Simulation summary

compound & symmetry & system & method & remark & result \\
\hline
Pt atom inserted into amorphous Al2O3 & - & in the +1 charge state, mean over the most stable site of each cell & r²SCAN & a learned potential made the glass & Bader effective charge of Pt, positive for electron loss 0.28 e; M_tot 1 μ_B \\
Pt at an Ta site in a-Ru37Ta37N26 & - & arithmetic mean over sites & r²SCAN & a learned potential made the glass & Bader effective charge of Pt, positive for electron loss -0.47 e; Bader volume of Pt 19.2 Å^3; magnetic moment of the platinum atom, m(Pt) 0 μ_B; shortest interatomic distance from Pt 2.23 Å \\
an extra Pt atom in amorphous Ru80P20 & - & relaxed from the largest voids, mean over sites & r²SCAN & a learned potential made the glass & Bader charge of Pt at the saddle point of the lowest-barrier hop -0.47 e; Bader volume of Pt at the saddle point of the lowest-barrier hop 16.9 Å^3; magnetic moment of Pt at the saddle point of the lowest-barrier hop 0 μ_B; distance from Pt to its nearest atom at the easiest hop's saddle 2.29 Å \\
Mo2N & I41/amd & Pt_{i} migration & r²SCAN & - & platinum Bader net charge in the minimum-energy state -0.97 e; magnetic moment of Pt in the lowest-energy state 0 μ_B; ground-state relaxation volume 21.9 Å^3; shortest Pt-Mo distance in the lowest-energy state 2.37 Å; shortest Pt-N distance in the lowest-energy state 2.83 Å \\